DFT results

Mg6S4SeTe [P3m1]; HSEsol; calculated energy band gap 2.0 eV
SnGe5N8 [No. 6]; HSEsol; calculated energy band gap 3.0 eV